Computed values

a-InGaZnO4 (cooling rate 270 K/ps), O atom (neighbours Zn at 1.98 Å (which has 4 O), Zn at 1.99 Å (5 O), In at 2.04 Å (4 O), Zn at 2.18 Å (4 O); 3.21 Å from the defect) at an O vacancy (charge +2; the missing O was bonded to 2 In and 1 Ga; nearest metals Ga at 1.9 Å, In at 2.4 Å, In at 2.6 Å, Ga at 3.5 Å and Ga at 3.5 Å)
functional: LAK ΔSCF on r2SCAN geometries
remark: not checked against measurements; a learned potential made the glass; without the cell's charged background, about 0.2 eV higher per unit of positive charge
core-level O 1s binding-energy shift (relative to its element's mean in the defect-free film): 0.07 eV

(101) surface of α-cristobalite SiO2 with a single-silanol density of 4.9 nm⁻², O atom (in C4H13HfN2O; bonded to H and Hf; accepting an H bond from O) of the adsorbed product of the step O-Hf(C5H5)(NMe2)2* + H2O → O-Hf(NMe2)2(OH)* + CpH (earlier: HfCp(NMe2)3 binds at O-H and loses NMe2 as HNMe2), θ = 0.61 nm⁻²
functional: PBEsol ΔSCF on r2SCAN+rVV10 geometries
remark: not checked against measurements; the product may have lower forms
core-level O 1s binding-energy shift (relative to O bonded to 2 H in gaseous H2O): -2.37 eV